DFT results

formula; symmetry; case; functional; remark; result
monoclinic HfO2; -; Ti interstitial (Ti(i)), μ_tot(q = +4) = 0 μB, μ_tot(q = +3) = 1 μB; HSE06 + one-dimensional multiphonon theory; "from an extrapolated curve; other routes probably dominate; such values missed their lab check badly, and real capture can be far faster"; "direct multiphonon capture cross-section at 300 K (electron capture at charge +4) 2.9e-24 cm²; direct multiphonon capture cross-section at 450 K (electron capture at charge +4) 5e-23 cm²; direct multiphonon capture coefficient at 300 K (electron capture at charge +4) 2.7e-17 cm³/s; activation energy of the capture cross-section near 300 K (electron capture at charge +4) 0.14 eV"
4H-SiC; #186; Si vacancy defect (Vac(Si)), h configuration on the Si sublattice, M(q = 0) = 2 μ_B, M(q = -1) = 3 μ_B, with the q = 0 state metastable; DD-r2SCAN + one-dimensional multiphonon theory with HSE06 coupling; "may be a broken-symmetry spin state; other routes probably dominate; such values missed their lab check badly, and real capture can be far faster"; direct multiphonon capture cross-section at 300 K (hole capture at charge -1) 1.4e-20 cm²